Simulation summary

LaZnSn (P6₃/mmc, No. 194), Zr at the La position (Zr_La) (site 1 of 2), 1 out of 12 by HSE06 → density of states within about 0.4 eV of the Fermi level 0.253 states/eV per atom